Relaxed structures from a DFT study of the reaction O-H* + Si3H8 → O-SiH2(SiH3)* + SiH4 (first ligand exchange) on hydroxylated monoclinic HfO2(-111), with 2.3 terminal OH and 2.3 bridging OH per nm²

They can include metastable forms, forms that only their symmetry keeps from distorting, and reference structures, such as a clean host or a free molecule. Many lattices were held, and may come from another functional. Learned potentials proposed many of the starting structures, and made any amorphous part.

A slab (16 H, 36 Hf, 78 O and 2 Si atoms), relaxed in r2SCAN+rVV10 with the first 45 atoms held:
132
Lattice="11.8704 0 0 -4.9449 11.0328 0 0 0 27.5" pbc="T T F"
H 5.751 0.775 6.004
H 0.148 4.439 6
H 6.411 8.122 6.001
O 6.536 0.742 6.556
O 0.933 4.409 6.553
O 7.196 8.091 6.554
H 7.313 2.317 6.789
H 1.708 5.995 6.787
H -3.897 9.674 6.787
O 7.827 3.063 7.194
O 2.221 6.74 7.193
O -3.384 10.418 7.194
O 10.59 0.437 7.717
O 4.985 4.115 7.717
O -0.62 7.793 7.717
O 4.18 0.523 7.891
O -1.425 4.201 7.891
O 4.84 7.878 7.891
O 1.743 1.992 8.309
Hf 9.5 2.307 8.263
O 8.008 5.67 8.308
Hf 3.895 5.984 8.263
O 2.403 9.348 8.307
Hf -1.71 9.662 8.263
Hf 6.26 0.164 8.485
O 8.253 0.694 8.528
Hf 3.756 2.563 8.468
Hf 0.655 3.841 8.484
O 2.648 4.372 8.528
Hf -1.849 6.241 8.467
Hf 6.92 7.519 8.484
O -2.957 8.05 8.527
Hf 4.416 9.918 8.467
Hf 0.508 0.409 8.787
Hf 6.774 4.087 8.787
Hf 1.168 7.764 8.787
O 5.817 2.115 9.188
O 0.213 5.793 9.187
O 6.478 9.47 9.187
O -0.555 2.245 9.378
O 5.71 5.923 9.378
O 0.105 9.6 9.378
O 8.502 3.201 9.728
O 2.897 6.879 9.728
O -2.708 10.556 9.728
O 3.699 2.768 10.433
O -1.906 6.448 10.438
O 4.365 10.121 10.437
O 6.611 0.149 10.782
O 1.002 3.831 10.781
O 7.277 7.511 10.791
O 0.208 0.293 10.941
O 6.471 3.975 10.937
O 0.864 7.655 10.939
Hf 5.49 1.979 11.291
Hf -0.119 5.659 11.298
Hf 6.153 9.334 11.295
Hf -0.27 2.279 11.54
Hf 5.997 5.958 11.54
O 4.221 0.415 11.608
O -1.383 4.088 11.618
O 4.886 7.77 11.615
Hf 0.39 9.637 11.552
O 9.624 1.677 11.672
O 4.019 5.365 11.673
Hf 2.903 7.175 11.75
O -1.589 9.04 11.688
Hf 8.509 3.488 11.751
Hf -2.697 10.855 11.753
Hf 8.358 0.114 11.986
Hf 2.751 3.801 11.977
Hf -2.844 7.465 11.998
O 1.764 1.803 12.343
O 2.431 9.153 12.346
O 8.031 5.468 12.351
O 7.232 1.943 12.501
O 1.628 5.632 12.499
O -3.971 9.303 12.529
O 4.547 3.014 12.834
O -1.065 6.674 12.857
O 5.216 10.356 12.851
O -0.287 2.523 13.573
O 5.984 6.22 13.57
O 0.396 9.922 13.575
O 8.792 3.506 13.908
O 3.189 7.205 13.914
O -2.416 10.909 13.92
O 2.416 3.671 14.067
O -3.191 7.319 14.099
O 3.092 11.015 14.081
Hf 1.462 1.696 14.501
Hf 7.728 5.347 14.497
Hf 2.118 9.042 14.5
O 5.59 1.407 14.741
O -0.018 5.066 14.745
Hf 7.585 1.924 14.799
Hf 4.487 3.23 14.796
Hf 1.974 5.61 14.795
Hf -1.122 6.875 14.839
O 6.266 8.75 14.785
Hf -3.611 9.29 14.771
Hf 5.153 10.566 14.815
O 0.252 0.085 15.031
Hf -1.27 3.46 15.035
O 6.503 3.772 15
Hf 4.994 7.148 15.026
O 0.894 7.448 14.998
Hf -0.604 10.856 15.057
O -1.532 8.942 15.294
O 9.66 1.565 15.41
O 4.05 5.257 15.397
O 3.255 1.707 15.542
O -2.361 5.295 15.553
O 3.922 9.017 15.56
O 0.413 2.717 16.091
O 6.663 6.372 16.095
O 1.101 10.063 16.076
H 0.929 3.474 16.488
H 7.181 7.118 16.478
H 1.607 10.811 16.497
O 7.3 1.33 16.728
O 1.697 5.003 16.721
O -3.721 8.617 16.733
H -1.544 7.214 17.232
H 3.825 0.046 17.289
H 8.091 1.296 17.274
H 2.489 4.957 17.265
Si -2.511 8.252 17.758
Si -1.273 10.119 18.437
H 0.086 9.817 18.94
H -3.085 7.599 18.968
H -2.011 10.921 19.447

A slab (16 H, 36 Hf, 78 O and 2 Si atoms), relaxed in r2SCAN+rVV10 with the first 45 atoms held:
132
Lattice="11.8704 0 0 -4.9449 11.0328 0 0 0 27.5" pbc="T T F"
H 5.751 0.775 6.004
H 0.148 4.439 6
H 6.411 8.122 6.001
O 6.536 0.742 6.556
O 0.933 4.409 6.553
O 7.196 8.091 6.554
H 7.313 2.317 6.789
H 1.708 5.995 6.787
H -3.897 9.674 6.787
O 7.827 3.063 7.194
O 2.221 6.74 7.193
O -3.384 10.418 7.194
O 10.59 0.437 7.717
O 4.985 4.115 7.717
O -0.62 7.793 7.717
O 4.18 0.523 7.891
O -1.425 4.201 7.891
O 4.84 7.878 7.891
O 1.743 1.992 8.309
Hf 9.5 2.307 8.263
O 8.008 5.67 8.308
Hf 3.895 5.984 8.263
O 2.403 9.348 8.307
Hf -1.71 9.662 8.263
Hf 6.26 0.164 8.485
O 8.253 0.694 8.528
Hf 3.756 2.563 8.468
Hf 0.655 3.841 8.484
O 2.648 4.372 8.528
Hf -1.849 6.241 8.467
Hf 6.92 7.519 8.484
O -2.957 8.05 8.527
Hf 4.416 9.918 8.467
Hf 0.508 0.409 8.787
Hf 6.774 4.087 8.787
Hf 1.168 7.764 8.787
O 5.817 2.115 9.188
O 0.213 5.793 9.187
O 6.478 9.47 9.187
O -0.555 2.245 9.378
O 5.71 5.923 9.378
O 0.105 9.6 9.378
O 8.502 3.201 9.728
O 2.897 6.879 9.728
O -2.708 10.556 9.728
O 3.7 2.765 10.431
O -1.908 6.451 10.437
O 4.362 10.122 10.435
O 6.608 0.145 10.784
O 1.006 3.826 10.78
O 7.281 7.509 10.794
O 0.209 0.293 10.942
O 6.475 3.982 10.937
O 0.864 7.659 10.942
Hf 5.493 1.979 11.289
Hf -0.118 5.658 11.296
Hf 6.151 9.332 11.289
Hf -0.268 2.276 11.536
Hf 5.999 5.964 11.541
O 4.221 0.417 11.621
O -1.382 4.083 11.601
O 4.885 7.771 11.603
Hf 0.39 9.637 11.575
O 9.626 1.672 11.674
Hf 8.512 3.487 11.749
O 4.023 5.37 11.676
Hf 2.901 7.18 11.75
O -1.59 9.038 11.697
Hf -2.692 10.85 11.752
Hf 8.354 0.113 11.983
Hf 2.755 3.807 11.967
Hf -2.834 7.46 12.01
O 1.778 1.796 12.348
O 8.033 5.473 12.362
O 2.428 9.156 12.356
O 7.23 1.943 12.493
O 1.631 5.637 12.493
O -3.977 9.303 12.521
O 4.557 3.027 12.824
O -1.07 6.646 12.85
O 5.199 10.334 12.853
O -0.276 2.53 13.561
O 5.995 6.256 13.578
O 0.38 9.908 13.597
O 8.799 3.489 13.891
O 3.201 7.205 13.911
O 2.433 3.688 14.049
O -2.404 10.886 13.956
O -3.154 7.341 14.134
O 3.085 11.028 14.083
Hf 1.471 1.704 14.495
Hf 7.742 5.354 14.492
Hf 2.087 9.044 14.508
O 5.603 1.453 14.747
O 0.009 5.024 14.736
Hf 7.592 1.941 14.796
Hf 4.499 3.268 14.782
Hf 1.997 5.607 14.797
O 6.26 8.774 14.834
Hf -3.682 9.328 14.753
Hf 5.118 10.581 14.812
Hf -1.089 6.767 14.861
O 0.213 0.118 14.954
Hf -1.267 3.423 15.038
O 6.515 3.801 14.986
Hf 4.987 7.155 15.039
O 0.913 7.416 15.017
Hf -0.601 10.954 15.1
O -1.382 8.885 15.326
O 9.66 1.561 15.416
O 4.066 5.28 15.413
O 3.268 1.769 15.52
O 9.517 5.22 15.541
O 3.909 9.016 15.557
O 0.426 2.699 16.087
O 6.695 6.388 16.101
O 1.111 10.101 16.08
H 0.941 3.457 16.487
H 1.625 10.825 16.524
H 7.236 7.054 16.562
O 7.313 1.383 16.731
O 1.709 4.969 16.709
O -3.473 8.897 16.727
H -1.549 7.237 16.902
H -1.509 10.542 16.851
Si -1.85 8.831 16.965
H 8.091 1.365 17.295
H 2.472 4.943 17.293
H 0.534 8.83 18.972
Si -0.94 8.963 19.11
H -1.253 10.26 19.76
H -1.434 7.847 19.96

A slab (16 H, 36 Hf, 78 O and 2 Si atoms), relaxed in r2SCAN+rVV10 with the first 45 atoms held:
132
Lattice="11.8704 0 0 -4.9449 11.0328 0 0 0 27.5" pbc="T T F"
H 5.751 0.775 6.004
H 0.148 4.439 6
H 6.411 8.122 6.001
O 6.536 0.742 6.556
O 0.933 4.409 6.553
O 7.196 8.091 6.554
H 7.313 2.317 6.789
H 1.708 5.995 6.787
H -3.897 9.674 6.787
O 7.827 3.063 7.194
O 2.221 6.74 7.193
O -3.384 10.418 7.194
O 10.59 0.437 7.717
O 4.985 4.115 7.717
O -0.62 7.793 7.717
O 4.18 0.523 7.891
O -1.425 4.201 7.891
O 4.84 7.878 7.891
O 1.743 1.992 8.309
Hf 9.5 2.307 8.263
O 8.008 5.67 8.308
Hf 3.895 5.984 8.263
O 2.403 9.348 8.307
Hf -1.71 9.662 8.263
Hf 6.26 0.164 8.485
O 8.253 0.694 8.528
Hf 3.756 2.563 8.468
Hf 0.655 3.841 8.484
O 2.648 4.372 8.528
Hf -1.849 6.241 8.467
Hf 6.92 7.519 8.484
O -2.957 8.05 8.527
Hf 4.416 9.918 8.467
Hf 0.508 0.409 8.787
Hf 6.774 4.087 8.787
Hf 1.168 7.764 8.787
O 5.817 2.116 9.188
O 0.213 5.793 9.187
O 6.478 9.47 9.187
O -0.556 2.245 9.378
O 5.71 5.923 9.378
O 0.104 9.6 9.378
O 8.502 3.201 9.728
O 2.897 6.879 9.728
O -2.708 10.556 9.728
O 3.701 2.771 10.434
O -1.907 6.451 10.435
O 4.363 10.123 10.436
O 6.612 0.149 10.783
O 1.006 3.831 10.781
O 7.277 7.508 10.79
O 0.207 0.296 10.941
O 6.472 3.977 10.937
O 0.864 7.657 10.94
Hf 5.492 1.979 11.292
Hf -0.117 5.659 11.295
Hf 6.153 9.333 11.291
Hf -0.268 2.28 11.539
Hf 5.997 5.959 11.543
O 4.22 0.415 11.601
O -1.384 4.087 11.601
O 4.886 7.768 11.608
Hf 0.389 9.638 11.558
O 9.627 1.676 11.682
Hf 8.512 3.488 11.75
O 4.022 5.365 11.678
O -1.587 9.039 11.694
Hf 2.904 7.176 11.75
Hf -2.696 10.855 11.75
Hf 8.357 0.113 11.986
Hf 2.755 3.802 11.978
Hf -2.845 7.466 11.998
O 1.769 1.803 12.344
O 8.031 5.468 12.351
O 2.428 9.154 12.351
O 7.233 1.945 12.503
O 1.631 5.633 12.498
O -3.972 9.306 12.515
O 4.55 3.01 12.837
O -1.072 6.661 12.846
O 5.204 10.336 12.851
O -0.275 2.556 13.566
O 5.993 6.232 13.579
O 0.399 9.939 13.582
O 8.798 3.514 13.909
O 3.207 7.21 13.912
O -2.404 10.906 13.927
O 2.429 3.676 14.07
O -3.204 7.322 14.106
O 3.093 11.019 14.084
Hf 1.469 1.705 14.496
Hf 7.739 5.348 14.493
Hf 2.119 9.049 14.501
O 5.592 1.405 14.756
Hf 7.588 1.927 14.801
Hf 4.493 3.229 14.8
O -0.004 5.064 14.751
Hf 1.984 5.615 14.795
Hf -1.114 6.871 14.826
O 6.28 8.756 14.827
Hf -3.606 9.308 14.762
Hf 5.154 10.573 14.812
O 0.235 0.115 14.942
Hf -1.263 3.466 15.036
O 6.507 3.776 14.998
Hf 4.996 7.156 15.033
O 0.91 7.45 14.967
Hf -0.608 10.855 15.078
O -1.513 8.893 15.261
O 9.665 1.569 15.405
O 4.062 5.264 15.405
O 3.261 1.706 15.551
O -2.359 5.303 15.56
O 3.921 9.017 15.563
O 0.418 2.714 16.093
O 6.679 6.369 16.116
O 1.084 10.064 16.099
H 0.935 3.467 16.493
H 1.6 10.81 16.512
H 7.199 7.05 16.573
O 7.312 1.332 16.73
O 1.711 5.019 16.726
O -3.662 9.07 16.795
H -0.757 6.762 17.096
H -1.597 10.631 17.185
H 8.107 1.295 17.27
H 2.51 4.968 17.258
Si -2.408 9.463 17.747
Si -0.871 7.749 18.218
H 0.493 8.267 18.472
H -2.906 10.03 19.03
H -1.312 6.921 19.37

A slab (16 H, 36 Hf, 78 O and 2 Si atoms), relaxed in r2SCAN+rVV10 with the first 45 atoms held:
132
Lattice="11.8704 0 0 -4.9449 11.0328 0 0 0 27.5" pbc="T T F"
H 5.751 0.775 6.004
H 0.148 4.439 6
H 6.411 8.122 6.001
O 6.536 0.742 6.556
O 0.933 4.409 6.553
O 7.196 8.091 6.554
H 7.313 2.317 6.789
H 1.708 5.995 6.787
H -3.897 9.674 6.787
O 7.827 3.063 7.194
O 2.221 6.74 7.193
O -3.384 10.418 7.194
O 10.59 0.437 7.717
O 4.985 4.115 7.717
O -0.62 7.793 7.717
O 4.18 0.523 7.891
O -1.425 4.201 7.891
O 4.84 7.878 7.891
O 1.743 1.992 8.309
Hf 9.5 2.307 8.263
O 8.008 5.67 8.308
Hf 3.895 5.984 8.263
O 2.403 9.348 8.307
Hf -1.71 9.662 8.263
Hf 6.26 0.164 8.485
O 8.253 0.694 8.528
Hf 3.756 2.563 8.468
Hf 0.655 3.841 8.484
O 2.648 4.372 8.528
Hf -1.849 6.241 8.467
Hf 6.92 7.519 8.484
O -2.957 8.05 8.527
Hf 4.416 9.918 8.467
Hf 0.508 0.409 8.787
Hf 6.774 4.087 8.787
Hf 1.168 7.764 8.787
O 5.817 2.115 9.188
O 0.213 5.793 9.187
O 6.478 9.47 9.187
O -0.555 2.245 9.378
O 5.71 5.923 9.378
O 0.105 9.6 9.378
O 8.502 3.201 9.728
O 2.897 6.879 9.728
O -2.708 10.556 9.728
O 3.702 2.77 10.434
O -1.904 6.453 10.436
O 4.36 10.12 10.435
O 6.614 0.148 10.784
O 1.007 3.832 10.781
O 7.272 7.511 10.792
O 0.207 0.296 10.94
O 6.472 3.978 10.94
O 0.864 7.654 10.938
Hf 5.494 1.978 11.292
Hf -0.115 5.658 11.292
Hf 6.147 9.337 11.301
Hf -0.267 2.281 11.539
Hf 0.391 9.635 11.543
O 4.223 0.413 11.604
O -1.383 4.092 11.601
Hf 5.995 5.96 11.555
O 4.884 7.766 11.616
O 9.628 1.68 11.68
Hf 8.512 3.491 11.746
O 4.02 5.362 11.679
O -1.589 9.039 11.68
Hf -2.698 10.852 11.749
Hf 2.906 7.172 11.753
Hf 8.364 0.113 11.989
Hf 2.755 3.798 11.979
Hf -2.852 7.473 11.99
O 1.77 1.8 12.341
O 8.037 5.476 12.343
O 2.424 9.148 12.353
O 7.238 1.949 12.501
O 1.63 5.63 12.503
O -3.975 9.306 12.523
O 4.547 3.004 12.837
O -1.065 6.679 12.847
O 5.2 10.342 12.851
O -0.268 2.567 13.563
O 5.989 6.215 13.592
O 0.377 9.901 13.572
O 8.806 3.526 13.907
O 3.204 7.199 13.926
O -2.396 10.893 13.911
O 2.428 3.66 14.074
O -3.194 7.335 14.098
O 3.081 11.02 14.08
Hf 1.473 1.697 14.49
Hf 7.743 5.345 14.48
Hf 2.118 9.041 14.502
O 5.593 1.391 14.738
O -0.005 5.075 14.747
Hf 7.587 1.93 14.792
Hf 4.493 3.21 14.802
Hf 1.987 5.605 14.797
Hf -1.114 6.89 14.811
O 6.251 8.743 14.798
Hf -3.606 9.307 14.776
Hf 5.139 10.581 14.832
O 0.24 0.11 14.896
Hf -1.257 3.475 15.031
O 6.509 3.767 14.991
O 0.901 7.449 14.996
Hf -0.601 10.827 15.042
Hf 4.988 7.151 15.07
O 9.66 1.583 15.391
O 4.065 5.231 15.391
O -1.565 8.915 15.363
O 3.896 9.029 15.547
O 3.262 1.665 15.567
O -2.34 5.332 15.563
O 0.418 2.706 16.089
O 6.744 6.35 16.093
O 1.072 10.069 16.093
H 0.937 3.454 16.493
H 7.31 7.014 16.519
H 1.593 10.821 16.492
O 7.311 1.319 16.718
O 1.714 5.004 16.724
O -3.906 9.089 16.803
H 5.784 10.517 17.043
H 8.107 1.273 17.256
H 2.513 4.959 17.259
H 4.461 7.109 17.299
Si 6.704 9.512 17.712
Si 5.197 7.83 18.393
H 7.117 10.202 18.962
H 5.827 6.755 19.197
H 4.128 8.495 19.182
